Computed values

Formula; Space group; Theory; Heat of formation [eV per atom]
(C2H6)(CH4)(HCl)2(PBrF2); #2; r2SCAN+rVV10; -0.60